Calculated properties

HSE06-D3(BJ)//r2SCAN+rVV10 run on Cl-covered Si0.5Ge0.5(100) surface (2×1, 1 Cl on each dimer atom), etch step (*Ge)(*Si)(*SiCl)GeCl + HCl(g) → (*Ge)(*SiCl)GeCl2 + *SiH (HCl breaking the Ge-Si back bond), at the Ge that starts bonded to Cl at 2.16, Si at 2.41, Si at 2.47 and Ge at 2.44 Å, whose 2.41 Å bond breaks, 1.22 nm² cell (remark: its k-points omit Γ, so the gap may be too wide; one random arrangement of the alloy; other bonds change too; the product probably lies well above its usual form) finished: theoretical thin-slab band gap including surface states with the products adsorbed = 2.07 eV
HSE run on 4H-silicon carbide, C vacancy, quasi-cubic C site, spin moment 0 μB in charge state 0 and 1 μB in charge state -1 (remark: one charge is never the lowest (negative U); such energies were too low in their lab check) finished: vertical photoionization energy for electron emission from charge state -1 = 1.07 eV, photon energy of vertical emission on hole capture at charge -1, if radiative = 2.07 eV
harmonic transition-state theory on rev-vdW-DF2 run on H-transfer step from adsorbed Mo(CH2CHCHCH2)2 to the Mo(110) surface, Mo(CH2CHCHCH2)2* → Mo(CH2CHCHCH2)(CH2CHCHCH)* + H* (remark: this method missed its lab check on barriers; the barrier may be far too high, as the path may not begin at the reactant's lowest pose) finished: log10 of the forward rate constant in s⁻¹ at 200 °C = 4.0, log10 of the forward rate constant in s⁻¹ at 300 °C = 5.6, log10 of the forward rate constant in s⁻¹ at 400 °C = 6.8, log10 k_b (s⁻¹ per site, unit coverages) at 300 °C = 1.3
HSE06 on r2SCAN+rVV10 geometries run on free-standing (011) slab of polar orthorhombic (Pca21) HfO2 with 8 cation layers, polar axis: c, surface substitution: O by NH, 1 per face, cell area: 37 Å² (remark: not checked against measurements; it may have no barrier to the lower form; sensitive to the arrangement of H; only metastable; the k-mesh can miss a band edge) finished: ionisation energy E_I on the P+ side = 5.48 eV, ionisation energy at the polarisation's negative face = 6.85 eV, electron affinity E_vac − E_C on the side with positive bound polarization charge = 1.32 eV, depth of the conduction band minimum below the vacuum level of the negative polar face = 2.69 eV, theoretical bandgap (counting any surface states) = 4.16 eV
r²SCAN run on Co/Si-terminated B20 CoSi(100) with a flat, clean surface, cut with its top layer 1.32 Å above the next (Co/Si) layer, primitive surface cell finished: surface interlayer relaxation Δd_12/d_0 (negative for contraction) = -10.6 %
r2SCAN+rVV10 run on wurtzite AlN co-doped with Ca (16.7% of cation sites) and Ti (16.7% of cation sites), (0001) film, ε_xx = ε_yy = +2%, single SQS cell (Al32Ca8Ti8N48) (remark: this method missed its lab check) finished: kt² = 13.7 %
detailed balance with unit sticking on r2SCAN+rVV10//rev-vdW-DF2 run on atomic Cl adsorbed on Si-terminated ZrSi2(021) (axes c < a < b) (remark: the same calculation in rev-vdW-DF2 missed its lab check on binding energies) finished: log10 k_des (s⁻¹) at 200 °C = -28.2, log10 k_des (s⁻¹) at 300 °C = -20.7, log10 k_des (s⁻¹) at 400 °C = -15.5
GGA-PBEsol run on wurtzite AlN co-doped with Mg (8.33% of cation sites) and Ti (8.33% of cation sites), (0001) film, ε_xx = ε_yy = +2%, single SQS cell (Al40Mg4Ti4N48) (remark: the same calculation in r2SCAN+rVV10 missed its lab check) finished: kt² = 20.0 %
r2SCAN+rVV10//rev-vdW-DF2 run on adsorbed Si(CH3)3 on Ru(0001) (remark: the same calculation in rev-vdW-DF2 missed its lab check) finished: formation energy E_f with respect to gaseous CH4, SiH4 and H2 = -0.76 eV
HSE06 on r2SCAN+rVV10 geometries run on layered hexagonal phase of GaN with a scandium cation fraction of 41.7%, constrained to stay flat, on a wurtzite-phase (0001) template at -2% epitaxial strain, single quasirandom Ga28Sc20N48 supercell (remark: this method missed its lab check) finished: theoretical bandgap (counting any defect levels) = 3.30 eV
optB88-vdW//rev-vdW-DF2 run on decomposition step of surface-bound cyclic CH2CH2CH2CH2CHCH to cyclic CH2CH2CH2CHCHCH plus adsorbed H on Cu(111) (remark: the same calculation in rev-vdW-DF2 missed its lab check) finished: activation energy (E_a) relative to the adsorbed reactant state = 1.18 eV, E_a,app (from the gas-phase reactant) = 0.47 eV
HISS run on one N atom replacing one O atom in amorphous Ga-Zn oxide (Ga:Zn atomic ratio 2:1), O site originally coordinated by three Ga atoms at 1.85, 1.90 and 1.90 Å (remark: a learned potential made the glass; not checked against measurements, and a related check on crystals missed; a single hole may be bound too weakly; one site in one model) finished: transition level ε(0/+1) measured down from the CBM = 1.83 eV, transition level ε(-1/0) measured down from the CBM = 2.20 eV, transition level ε(0/+1) measured from the VBM = 2.41 eV, transition level ε(-1/0) measured from the VBM = 2.04 eV